DFT results

Pt₄O₄SeS₃ (P3m1), ultrathin sheet, 2 layers
functional: rVV10
cleavage energy: 1.07 J/m²